Simulation summary

- (100) Nb7Mo surface (space group I4/mmm), 11.5 Å thick: hybrid DFT (HSE06) (remark: doubtful: it includes the strain energy of another functional's geometry) surface energy 2.38 J/m2
- (100) Ag2CuSnSe4 surface (space group I-4), 14.7 Å thick: HSEsol density of states within about 0.2 eV of the Fermi level 0.361 states/eV per atom
- Mg4AgIn5, (110) film, about 9 Å thick, with Sn for the outermost In: TM calculated band gap 0.00 eV
- Mg3La3PdIn2, (10-10)-oriented slab, slab thickness of about 13 Å, indexed in the ordered cell, In atoms nearest the surface replaced with Ga: DFT (PBEsol) mean distance to the nearest neighbour 2.943 Å, height between the outermost atoms 11.40 Å, distance from a replaced site to the nearest atom of the rest of the film 2.832 Å